Computed values

formula & symmetry & case & theory & remark & result \\
\hline
Zr3Ti2Fe2Pd4Sn5 & P42/nmc & (101) surface & r2SCAN & - & E_surf 1.70 J/m² \\
W₄CrFePtCu & P-1 & - & r2SCAN & - & net magnetic moment μ 0.25 μB per atom \\
Sc2Cr3S12 & P321 & - & r2SCAN & the magnetic order is undecided & net magnetic moment μ 0.53 μB per atom \\
LiBa₄MnWTeO₁₂ & P-3m1 & - & r2SCAN+U & - & atomic volume 14.1 Å3/atom \\